amorphous Hf59Zr35Ti6 oxide was studied in r²SCAN with HSE06's shift (remark: a learned potential made the glass), where its calculated Tauc gap equals 4.63 eV and its optical constant n at 633 nm equals 2.127.

Within r²SCAN with HSE06's shift, a-Se-Si-Ge (28 at.% Si and 5 at.% Ge, balance Se) (remark: a learned potential made the glass; this method failed a lab check: Tauc gap, between like materials) is found to have a calculated Tauc gap of 2.41 eV.

a-AlSiON (25 at.% Al, 14.1 at.% Si, 51.1 at.% O and 9.7 at.% N) was studied in r²SCAN with HSE06's shift (remark: a learned potential made the glass), where its calculated Tauc gap equals 5.68 eV and its optical constant n at 633 nm equals 1.692.

Within r²SCAN with HSE06's shift, amorphous germanium titanium zirconium niobium oxide (Ti/(Ge+Ti+Zr+Nb) = 0.22, Zr/(Ge+Ti+Zr+Nb) = 0.19, Nb/(Ge+Ti+Zr+Nb) = 0.06) (remark: a learned potential made the glass) is found to have a calculated Tauc gap of 4.58 eV and an optical constant n at 633 nm of 1.942.

Within r²SCAN with HSE06's shift, amorphous zirconium silicon tantalum oxide (Si/(Zr+Si+Ta) = 0.39, Ta/(Zr+Si+Ta) = 0.08) (remark: a learned potential made the glass) is found to have a calculated Tauc gap of 5.45 eV and an optical constant n at 633 nm of 1.901.

a-AlHfZrON (13.6 at.% Al, 12.9 at.% Hf, 10.3 at.% Zr, 55.6 at.% O and 7.6 at.% N) was studied in r²SCAN with HSE06's shift (remark: a learned potential made the glass), where its calculated Tauc gap equals 4.44 eV and its optical constant n at 633 nm equals 2.079.

Within r²SCAN with HSE06's shift, a-AlBSiON (25 at.% Al, 16.5 at.% B, 3.1 at.% Si, 28.8 at.% O and 26.6 at.% N) (remark: a learned potential made the glass) is found to have a calculated Tauc gap of 4.87 eV and an optical constant n at 633 nm of 1.808.

amorphous Zr77Al23 oxide was studied in r²SCAN with HSE06's shift (remark: a learned potential made the glass), where its calculated Tauc gap equals 5.22 eV and its optical constant n at 633 nm equals 2.106.

Within r²SCAN with HSE06's shift, amorphous hafnium tantalum niobium zirconium oxide (Ta/(Hf+Ta+Nb+Zr) = 0.27, Nb/(Hf+Ta+Nb+Zr) = 0.16, Zr/(Hf+Ta+Nb+Zr) = 0.11) (remark: a learned potential made the glass) is found to have a calculated Tauc gap of 4.49 eV and an optical constant n at 633 nm of 2.099.

a-S-Ge-Sb (16 at.% Ge and 9 at.% Sb, balance S) was studied in r²SCAN with HSE06's shift (remark: a learned potential made the glass; this method failed a lab check: Tauc gap, between like materials), where its calculated Tauc gap equals 2.33 eV.

Within r²SCAN with HSE06's shift, a-Te-Ge-As-Sb (27 at.% Ge, 12 at.% As and 10 at.% Sb, balance Te) (remark: a learned potential made the glass; this method failed a lab check: Tauc gap, between like materials) is found to have a calculated Tauc gap of 0.705 eV.

amorphous silicon lithium phosphorus oxide (Li/(Si+Li+P) = 0.16, P/(Si+Li+P) = 0.16) was studied in r²SCAN with HSE06's shift (remark: a learned potential made the glass), where its calculated Tauc gap equals 7.50 eV and its optical constant n at 633 nm equals 1.461.

Within r²SCAN with HSE06's shift, a-S-As-Ge (21 at.% As and 21 at.% Ge, balance S) (remark: a learned potential made the glass; this method failed a lab check: Tauc gap, between like materials) is found to have a calculated Tauc gap of 2.19 eV.

a-Te-S-Sb-As (29 at.% S, 23 at.% Sb and 7 at.% As, balance Te) was studied in r²SCAN with HSE06's shift (remark: a learned potential made the glass; this method failed a lab check: Tauc gap, between like materials), where its calculated Tauc gap equals 0.836 eV.

Within r²SCAN with HSE06's shift, amorphous tantalum titanium germanium zirconium oxide (Ti/(Ta+Ti+Ge+Zr) = 0.19, Ge/(Ta+Ti+Ge+Zr) = 0.17, Zr/(Ta+Ti+Ge+Zr) = 0.11) (remark: a learned potential made the glass) is found to have a calculated Tauc gap of 4.46 eV and an optical constant n at 633 nm of 2.094.

Within r²SCAN with HSE06's shift, a-AsSe9 (remark: a learned potential made the glass; this method failed a lab check: Tauc gap, between like materials) is found to have a calculated Tauc gap of 1.54 eV.

amorphous Ge50Ta50 oxide was studied in r²SCAN with HSE06's shift (remark: a learned potential made the glass), where its calculated Tauc gap equals 4.99 eV and its optical constant n at 633 nm equals 1.897.

amorphous silicon calcium yttrium oxide (Ca/(Si+Ca+Y) = 0.2, Y/(Si+Ca+Y) = 0.16) was studied in r²SCAN with HSE06's shift (remark: a learned potential made the glass), where its calculated Tauc gap equals 6.51 eV and its optical constant n at 633 nm equals 1.633.

Within r²SCAN with HSE06's shift, a-Se-Ge-Te (32 at.% Ge and 29 at.% Te, balance Se) (remark: a learned potential made the glass; this method failed a lab check: Tauc gap, between like materials) is found to have a calculated Tauc gap of 0.904 eV.

amorphous silicon magnesium aluminum oxide (Mg/(Si+Mg+Al) = 0.32, Al/(Si+Mg+Al) = 0.13) was studied in r²SCAN with HSE06's shift (remark: a learned potential made the glass), where its calculated Tauc gap equals 6.04 eV and its optical constant n at 633 nm equals 1.564.

Within r²SCAN with HSE06's shift, amorphous Sb22Ge12Si7Se59 (remark: a learned potential made the glass; this method failed a lab check: Tauc gap, between like materials) is found to have a calculated Tauc gap of 1.55 eV.

Within r²SCAN with HSE06's shift, amorphous niobium lanthanum oxide (La/(Nb+La) = 0.46) (remark: a learned potential made the glass) is found to have a calculated Tauc gap of 4.61 eV and an optical constant n at 633 nm of 2.084.

Within r²SCAN with HSE06's shift, amorphous Sb40Ge11Te49 (remark: a learned potential made the glass; this method failed a lab check: Tauc gap, between like materials) is found to have a calculated Tauc gap of 0.526 eV.

amorphous Ge30As29Se41 was studied in r²SCAN with HSE06's shift (remark: a learned potential made the glass; this method failed a lab check: Tauc gap, between like materials), where its calculated Tauc gap equals 1.23 eV.